Simulation summary

crystal & symmetry & system & theory & remark & result \\
\hline
a-Ga-Zn-O (cation ratio Ga:Zn = 2:1) & - & O atom (neighbours Ga at 1.87 Å (which has 4 O), Ga at 1.89 Å (4 O), Zn at 1.99 Å (4 O)), pristine, quenched model 8, 1 eV broadening, energies calibrated against the measured ZnO peak & LAK with a full core hole on r²SCAN geometries & such values missed their lab check; a learned potential made the glass & onset of the O K-edge absorption (where the cross-section reaches 0.25 Mb) 532.57 eV; centroid of the O K-edge absorption (over 528 to 548 eV) 538.45 eV; peak energy of the O K-edge absorption (1st of 2 peaks) 534.1 eV; peak energy of the O K-edge absorption (2nd of 2 peaks) 541.1 eV \\
pre-reaction complex of the gas-phase protolysis Ir(OH)3F3 + H2O → Ir(OH)4F2 + HF & - & spin-3/2 state & ωB97X-D3(BJ) & - & H-F distance (bond that the reaction forms) 1.96 Å; H-F Mayer bond order (bond that the reaction forms) 0.03 \\
clean platinum (111) surface & - & ordered monolayer of the carboxylic acid C11H5F17O2 (R-COOH → RCOO* + ½ H2, R = 1H,1H,2H,2H-perfluorodecyl) & BEEF-vdW on rev-vdW-DF2 geometries & this kind of calculation missed its lab check & packing density with the lowest energy per molecule (out of 2.5, 3 and 3.75) 2.50 molecules/nm² \\
reaction Rh(CH2CHCHCH2)(Cp)* → Rh(CH2CHCHCH)(Cp)* + H* on Rh(111) precovered with 7.6 CO per nm² & - & supercell area of 1.57 nm² & harmonic transition-state theory on RPBE//rev-vdW-DF2 & only an estimate, as no saddle converged; may be too fast, as any rise to the separated fragments isn't counted & log10 of the reaction probability per collision from the gas (300 °C, if the layer doesn't block it) -23.7 \\
an O vacancy near the interface of GeO2 on Ge(110) & - & 0.6 Å into the amorphous GeO2 from interface 1, at a site bonded to 2 Ge & hybrid DFT (HSE06) & one site in one model & net spin moment (charge state +2) 0.00 μB; shortest distance across the vacancy, Ge-Ge (charge state +2) 4.44 Å \\
CH3CC adsorbed on HfN(100) exposing both Hf and N atoms & - & - & rev-vdW-DF2 & this method missed its lab check & formation energy (against CH4(g) and H2(g)) 3.57 eV \\
diamond-cubic germanium & No. 227 & Te substitutional (Te(Ge)), defect charge +1, spin moment 1 μ_B, 1×10²⁰ defects per cm³, phonon-electron scattering not included & HSE06 (partly with r²SCAN force constants) + T-matrix and Boltzmann transport & the same calculation in r2SCAN missed its lab check on dopants that give free carriers; leaves out scattering by the defect's spin or reorientation; from a small supercell, whose images affect the defect strongly & lattice thermal conductivity at 300 K (with only the defect's mass change) 56.1 W/(m K); lattice thermal conductivity at 300 K (with only the defect's force-constant change) 44.5 W/(m K) \\
Ni at the Σ9 (221)[1-10] symmetric tilt grain boundary in bcc Mo & - & most stable interstitial site, one solute atom per 0.89 nm² & DFT (r2SCAN) & this method missed its lab check & segregation energy from a substitutional site in bulk Mo (negative if bound) -1.62 eV \\
diamond cubic silicon & No. 227 & Pt–Na defect pair (Pt(Si)–Na(i)), charge 0, spin 1/2, about C1 symmetry, nucleus: Pt with 4 Si at 2.32 to 2.38 Å and 1 Na at 2.67 Å, part of the defect and with the most spin & hybrid DFT (HSE06) & transition-metal guests' couplings missed their lab check; the ground state is unsure; much of the isotropic part may be the PAW potential's error; the orbital term is left out, and may be large & principal ¹⁹⁵Pt hyperfine value (smallest in size) 206 MHz; principal ¹⁹⁵Pt hyperfine value (middle in size) -501 MHz; principal ¹⁹⁵Pt hyperfine value (largest in size) -552 MHz; core-polarization part of the isotropic ¹⁹⁵Pt hyperfine coupling -91.3 MHz \\
single Co atom adsorbed on the Ir(111) surface at 1/4 ML Cl coverage & - & - & DFT-PBEsol & not checked against measurements; a lower route may have been missed; it has partly or wholly broken a bond of the surface; the added element's arrangement is assumed & hopping diffusion barrier in the easiest direction 0.555 eV \\
bare (0001) surface of hexagonal La2O3 & - & etch step *OH + *OH → *O + H2O(g) (H2O forming from OH and a neighbouring OH; once the site has reacted with 2 HBr), cell area 1.20 nm² & RPBE//r²SCAN+rVV10 & not checked against measurements; a higher saddle may lie on the way; includes a rearrangement after desorption; the initial surface may have a lower form & overall barrier (largest rise from any state to a later one, desorption included) 1.22 eV \\
bare monoclinic-phase ZrO2 (-111) substrate & - & W atom (in F4W; bonded to 4 F, and to 2 O of the surface) of the adsorbed product of the step WF5* → WF4* + F* (earlier: WF6 dissociates at its bond to F), 0.75 nm⁻² coverage & r²SCAN ΔSCF on r²SCAN+rVV10 geometries & not checked against measurements; the product may have lower forms; less sure, as electrons probably drifted into a level that the hole pulls down; less sure for a transition metal in a compound & core-level W 4f7/2 binding-energy shift (relative to W bonded to 6 F in gaseous WF6) -4.30 eV; final-state (screening) part of the W 4f7/2 shift (relative to W bonded to 6 F in gaseous WF6) -1.72 eV \\
α-cristobalite SiO2(101) slab bearing 4.9 single silanols (≡Si-OH) per square nanometer of surface & - & band of the bend of OH bonded to Si (mixed with the rock of CH3 bonded to N; the higher in wavenumber of 2 such; one mode per cell) at the reacting site after the step O-HfCl3* + MeNH2 → O-HfCl2(NHMe)* + HCl (earlier: HfCl4 binds at O-H and loses Cl as HCl), 1.6 nm² surface cell & DFT-PBEsol & such values missed their lab check in r2SCAN+rVV10; another conformer than in r2SCAN+rVV10; the product may have lower forms & harmonic wavenumber 1172 cm-1 \\
beta-Si3N4 (10-10) (clean surface) & - & surface Si atom (bonded to 3 N, and to N of the adsorbate; 0.4 Å above the adsorbate-free surface's top heavy atom) beside intact adsorbed SiMe3(NMe2), 0.76 nm⁻² coverage & HSE06 ΔSCF on r²SCAN+rVV10 geometries & its lab check passed, but had no case like this; a bond of the surface opens & core-level Si 2p3/2 binding energy (from the vacuum level of the adsorbate-free surface, calibrated to one measured line) 107.95 eV; core-level Si 2p3/2 binding-energy shift (relative to the substrate's own line) 0.52 eV \\
transition state for gas-phase ligand exchange between RhF6 and TiCl4 to give RhClF5 and TiCl3F & - & quartet surface & ωB97X-D3(BJ) & - & Rh-F distance (breaking bond) 3.11 Å; Rh-F Mayer bond order (breaking bond) 0.04; Ti-Cl distance (breaking bond) 2.45 Å; Ti-Cl Mayer bond order (breaking bond) 0.59; Rh-Cl distance (forming bond) 3.55 Å; Rh-Cl Mayer bond order (forming bond) 0.06 \\
ZnTe (F-43m) at a substitutional Li doping level of 2.8×10²⁰ cm⁻³ (Zn-site dopant fraction x = 1.56%) & - & ordered doping with neutral centers, lattice parameters constrained to undoped r2SCAN+rVV10 values, excluding spin-orbit coupling & TASK on r²SCAN geometries & the same calculation in HSE06 missed its lab check & computed change in the band gap on doping (between the host-like band edges) 0.002 eV \\
α-AlF3(11-20) & - & ligand transfer F* + B(CH3)3 → CH3* + BF(CH3)2, which hands CH3 to a top Al atom (originally bonded to 5 F), 1.39 nm² supercell & r²SCAN+rVV10 & this method missed its lab check on barriers & activation barrier (from the adsorbed state) 0.47 eV; transition-state energy (relative to the separated reactants) -0.29 eV; reverse barrier (from the adsorbed products) 0.23 eV \\
cubic BN (F-43m) containing 2.7×10²¹ cm⁻³ substitutional O on N sites (3.12% site fraction) & - & periodic dopants in the neutral charge state, lattice vectors of the r2SCAN-relaxed undoped host, spin-orbit effects omitted & TASK on r²SCAN geometries & not checked against measurements & Fermi level above the conduction band edge (undoped host with as many electrons in rigid bands) 0.785 eV; density of states at the Fermi level (undoped host with as many electrons in rigid bands) 5.5e+21 per eV per cm³ \\
the reaction Ru(CH2CHCH2)2(cod)* → Ru(CH2CHCH2)2* + cod* on Ru(0001) precovered with 7.5 NH per nm² & - & 1.59 nm² cell, cod: 1,5-cyclooctadiene & rev-vdW-DF2 & this method missed its lab check on clean surfaces' barriers; the layer has a lower arrangement that the search missed & activation barrier from the adsorbed reactant 2.46 eV; energy of the transition state relative to the gas-phase reactant 1.65 eV \\
protonolysis channel of the gas-phase InF3 + CH3C(O)OH reaction leading to In(CH3C(O)O)F2 + HF & - & - & ωB97X-D3(BJ) & - & activation entropy at 298 K and 1 bar (from separated reactants, singlet path) -159.8 J/(mol K); zero-point contribution to the activation enthalpy (from separated reactants, singlet path) 0.1 kJ/mol \\
distorted cubic TaN(100) without adsorbates & - & C atom (bonded to H, 2 C and Mg, and to Ta of the surface; C-C 1.57 to 1.63 Å, C-Mg 2.20 Å, C-surface Ta 2.38 Å; one of 2 alike) of intact adsorbed MgCp2, 0.65 nm⁻² coverage & PBEsol ΔSCF on r²SCAN+rVV10 geometries & not checked against measurements; the thin slab distorts; the surface is metastable, as it has a lower form; partly dissociated, with a bond stretched by over 18%; the slab is probably too thin, so it may be 0.4 eV off & core-level C 1s binding-energy shift (relative to C bonded to H, 2 C and Mg in gaseous MgCp2, after adding the adsorbate-free surface's work function) -2.28 eV \\
rhombohedral LaAlO3 & R-3c & interstitial Cu, with the pure elements as reservoirs & r²SCAN with HSE06 band edges & a lower state may be missing; not checked against measurements & formation energy with Fermi level in mid gap 5.43 eV; most stable charge with Fermi level in mid gap 1 e \\
cubic rocksalt (B1) GaN with beryllium and hafnium substituting 12.5% and 12.5% of the cations, respectively & - & fully relaxed, single Ga36Be6Hf6N48 SQS & r²SCAN+rVV10 & - & effective coordination number of N 4.8; mean bond length of N 2.044 Å \\
single B-for-Al substitution in the terminating Al plane of NiAl(100) & - & - & BEEF-vdW on rescaled rev-vdW-DF2 geometries & the same calculation in rev-vdW-DF2 missed its lab check on pure metals; the clean slab may be magnetic & substitution energy (B taken from gaseous BH3 minus 3/2 H2, Al returned to solid Al) 0.20 eV \\